[r2SCAN on HSE06 geometries] 4H-CSi, (Ga_Si + Mg_Si) complex, 4H polytype, charge 0, spin 3/2, on the hexagonal site of Si and the quasi-cubic site of Si, about Cs symmetry, nucleus: Si with 4 C at 1.82 to 1.89 Å, 1.82 Å from the atom with the most spin, mean of 2 alike: Voronoi spin population of the atom = 0.004 electrons
[HSE] monoclinic HfO2 (P21/c), Tc on Hf's site, charge -2, spin 1/2, about C1 symmetry, nucleus: Hf with 7 O at 2.03 to 2.27 Å, 3.13 Å from the atom with the most spin: Voronoi spin population of the atom = 0.000 electrons, d contribution to the site's PAW-sphere spin magnetisation = -0.001 electrons